crystal	case	theory	remark	result
titanium-doped Hf₀.₅Zr₀.₅O₂ in the polar Pca2_1 phase, Ti on 6.25% of cation sites	biaxially strained (-1%) (111) film, single Hf₁₅Zr₁₅Ti₂O₆₄ SQS, coherent polarization reversal by exchange of the polar and nonpolar spacer layers	r2SCAN+rVV10	another path to the same state is lower	V/N_cation at the transition state 34.24 Å^3; calculated electronic band gap (at the transition state) 3.8 eV
hydroxylated monoclinic ZrO2(-111), with 4.5 bridging OH per nm²	reaction O-H* + Hf(MeCp)2Me2 → O-Hf(MeCp)2Me* + CH4 (Hf(MeCp)2Me2 = dimethylbis(methylcyclopentadienyl)hafnium), 1.33 nm² cell	r2SCAN+rVV10	-	Bader atomic charge of the H atom taking part in the reaction, at the transition state 0.48 e; Bader atomic charge of the Hf atom taking part in the reaction, at the transition state 2.25 e; Bader atomic charge of the C atom taking part in the reaction, at the transition state -0.41 e